{"formula": "a-InGaZnO (In:Ga:Zn = 1:1:4)", "case": "O atom (neighbours Ga at 1.87 Å (which has 4 O), Zn at 1.95 Å (4 O), Zn at 2.03 Å (5 O), Zn at 2.20 Å (5 O); 3.74 Å from the defect) at an O vacancy (charge +2; the missing O was bonded to 1 In, 1 Ga and 1 Zn; nearest metals Ga at 1.9 Å, In at 2.1 Å, Zn at 2.3 Å, Zn at 3.2 Å and Zn at 3.3 Å), 1 eV smearing, energy calibration from the experimental ZnO peak position", "xc": "LAK with a full core hole on r2SCAN geometries", "remark": "not checked against measurements; a learned potential made the glass; includes a lasting rearrangement of the glass", "oxygen K-edge photoabsorption cross section at peak 1 of 2 [Mb]": 1.44, "oxygen K-edge photoabsorption cross section at peak 2 of 2 [Mb]": 0.53}
{"formula": "CHCCHC(a) → 2 CHC(a) over Ru(0001)", "xc": "optB88-vdW//rev-vdW-DF2", "remark": "the same calculation in rev-vdW-DF2 missed its lab check", "forward barrier Ea,fwd, referenced to the adsorbed reactant [eV]": 1.31}
{"formula": "N dangling bond (backed by three Ga) with added H near the interface of Si3N4 on the polar faces of Al0.25Ga0.75N", "case": "1.0 Å from the Si₃N₄/N-face Al₀.₂₅Ga₀.₇₅N(0001̄) interface (interface 2), on the Al₀.₂₅Ga₀.₇₅N side", "xc": "DFT (r2SCAN)", "remark": "one site in one model; a lower structure may be missing; not checked against measurements", "H binding energy at fixed charge state q = 0 (free-atom reference, positive = bound) [eV]": 4.60, "E_bind(H) (relative to the isolated atom, εF at the VBM of Al₀.₂₅Ga₀.₇₅N, positive if exothermic) [eV]": 4.60, "H binding energy Eb (free-atom reference, positive if bound, EF at Al₀.₂₅Ga₀.₇₅N midgap) [eV]": 4.28, "E_bind(H) (isolated-atom reference, exothermic positive, EF = E_CBM of Al₀.₂₅Ga₀.₇₅N) [eV]": 2.83}
{"formula": "Y,Sc-codoped polar orthorhombic (Pca2_1) ZrO₂ with Y on 6.25% and Sc on 6.25% of the cation sites and compensating vacancies on 3.12% of the O sites", "case": "zero stress, single Zr₂₈Y₂Sc₂O₆₂ SQS, single domain, axis 1 ∥ long axis, axis 3 ∥ P (fluorite reference)", "xc": "DFT (LDA)", "remark": "not checked against measurements; a more distorted form of the stress-free polar phase is lower", "elastic stiffness constant C44 [GPa]": 66, "elastic stiffness constant C55 [GPa]": 64, "elastic stiffness constant C66 [GPa]": 95}
{"formula": "bare TiN(100)", "case": "reaction Ru(dmbd)(CO)3 → Ru(dmbd)(CO)2* + CO* (Ru(dmbd)(CO)3 = tricarbonyl(2,3-dimethylbutadiene)ruthenium) at a full inhibitor layer of butanethiol (bound by BuSH → C4H9S* + ½ H2; 5.6 per nm²), less one molecule per cell,, 1.78 nm² cell, gas at 10 Pa", "xc": "transition-state theory on r2SCAN+rVV10", "remark": "not checked against measurements; a spectator ligand has slipped on or left its metal; from a constrained structure, not a true saddle; its electronic state is in doubt; other bonds change too; the inhibitors move aside, over an unknown barrier; the product can fall back, so it assumes a further step that takes 1 s; the reference layer relaxed to a lower form; with estimated vibrations", "log10 of the net rate per site in s⁻¹ at 150 °C, ignoring competing reactions": -39.9, "log10 of the net rate per site in s⁻¹ at 250 °C, ignoring competing reactions": -35.4, "log10 of the net rate per site in s⁻¹ at 350 °C, ignoring competing reactions": -32.3}
{"formula": "gaseous B(SiH3)", "case": "name: (silyl)boron", "xc": "ωB97M-V without VV10//ωB97X-D3(BJ)", "remark": "not checked against measurements; a structure keeps a stray imaginary mode", "orientationally averaged static electronic polarizability [Å^3]": 8.10}
{"formula": "YAl3N4", "sg": "Cm", "case": "Ru on Y's site, an ordered alloy", "xc": "DFT (r2SCAN)", "remark": "this charge state isn't settled", "nearest-neighbour Ru–N distance, charge state +3 [Å]": 1.85, "off-centre displacement of the Ru atom at charge +3 [Å]": 0.04, "nearest-neighbour Ru–N distance, charge state -1 [Å]": 2.07, "off-centre displacement of the Ru atom at charge -1 [Å]": 0.19, "nearest-neighbour Ru–N distance, charge state -2 [Å]": 2.07, "off-centre displacement of the Ru atom at charge -2 [Å]": 0.37}
{"formula": "hydroxylated m-HfO₂(001) at a bridging OH coverage of 7.6 nm⁻²", "case": "C atom (in C6H18N3Sn; bonded to 3 H and N; C-N 1.47 Å) of the adsorbed product of the step O-H* + Sn(NMe2)4 → O-Sn(NMe2)3* + HNMe2, θ = 0.95 nm⁻²", "xc": "HSE06 ΔSCF on r2SCAN+rVV10 geometries", "remark": "not checked against measurements; the product may have lower forms", "ΔEB(C 1s) vs. gas-phase Sn[N(CH3)2]4 (C bonded to 3 H and N) [eV]": -0.42}
{"formula": "fifth transition state in the aqueous cleavage of the Si-O bond of SiF3-OSi(OH)3 (a cluster model of SiO2) by H3PO4", "case": "3 further explicit waters, etchant at 1 mol/L, associative path; at this point: Si-O breaks", "xc": "B3LYP-D4/C-PCM", "Si–O_LG distance (LG: leaving group) [Å]": 2.706, "imaginary frequency (absolute value) [cm⁻¹]": 45}
{"formula": "bare β-Si3N4(0001)", "case": "Cl atom (bonded to Si) of intact adsorbed SiCl4, coverage 0.67 per nm²", "xc": "r2SCAN ΔSCF on r2SCAN+rVV10 geometries", "remark": "its lab check passed, but had no case like this; the surface is metastable, as it has a lower form; at best metastable, as a reacted form is lower; less sure, as electrons probably drifted into a level that the hole pulls down", "binding energy Eb of the chlorine 2p3/2 level with respect to the vacuum level of the surface without adsorbates (calibrated to one measured line) [eV]": 205.84}
{"formula": "HBr adsorbed on the amorphous Al₂O₃ surface carrying 7.2 OH per square nanometre", "case": "coverage 0.90 per nm², reacted: split into Br (unbound) and H (on O), 1 Br-H bond opened", "xc": "RPBE-D3//r2SCAN+rVV10", "remark": "not checked against measurements; one small patch, and a learned potential made the glass; the surface is metastable, as it has a lower form; other products may be lower", "energy change on reactive adsorption of the gas-phase molecule (negative if exothermic) [eV]": -1.20}
{"formula": "AlN with 16.7% cation-site B doping in the layered-hexagonal (h-BN-type) phase, layers held planar", "case": "epitaxially strained to the (0001) plane of the wurtzite phase at -2% biaxial strain, single Al₄₀B₈N₄₈ SQS", "xc": "r2SCAN+rVV10", "cell volume per cation [Å^3]": 19.26, "axial ratio c/a": 1.719, "average in-plane stress (positive = tensile, negative = compressive) [GPa]": -24.7}
{"formula": "pseudomorphic Ru/TiC(100) with a clean substrate surface", "case": "2 atomic layers", "xc": "r2SCAN+rVV10", "surface work function [eV]": 4.69, "d_min(first layer–C_sub) [Å]": 2.01, "q_Bader per atom (first layer) [e]": 0.00, "absolute value of the Hirshfeld-projected spin moment per atom, top layer [μ_B]": 1.33, "surface d-band center vs. EF, top layer [eV]": -1.45}
{"formula": "oxygen-deficient Al-doped rutile TiO₂ (2 Ti-site Al and 1 O vacancy in 8 f.u.)", "case": "lowest-energy arrangement identified, coherent (001) epitaxial film on RuO₂, Cm, a ≤ b in the ideal rutile setting, single-domain constant-strain response at 0 K", "xc": "DFT (LDA)", "remark": "the same calculation in r2SCAN+rVV10 missed its lab check; undoped rutile TiO2 comes out much too soft", "lowest principal value of the static dielectric constant κ": 27.8, "intermediate principal value of the static permittivity tensor": 40.1, "static dielectric constant κ along the highest-permittivity principal axis": 63.7}
{"formula": "OH-terminated α-cristobalite SiO₂(101) bearing 4.9 single Si–OH groups per square nanometer", "case": "C atom (in a molecule with no bond to the surface; bonded to 2 O and C) of intact adsorbed EtCOOH, θ = 0.61 nm⁻²", "xc": "r2SCAN on r2SCAN+rVV10 geometries", "Bader charge on C in the ground state [e]": 1.61, "Bader charge on C in the core-hole state, including the charge of the hole [e]": 0.48, "Bader electron gain ΔN of the adsorbate in response to core ionization (overestimates the transferred charge)": 0.10}
{"formula": "reduced-density amorphous InGaZnO₄ (ρ = 5.53 g cm⁻³)", "case": "In atom (bonded to 5 O; 3.27 Å from the defect) at an O vacancy (charge +2; the missing O was bonded to 2 In and 1 Ga; nearest metals In at 2.4 Å, In at 2.5 Å, Ga at 2.9 Å, Ga at 3.0 Å and Zn at 3.1 Å)", "xc": "DFT (r2SCAN)", "remark": "such values missed their lab check, which had only other elements; a learned potential made the glass", "nuclear quadrupole interaction constant C_Q(¹¹⁵In) [MHz]": -78, "electric field gradient asymmetry parameter": 0.20}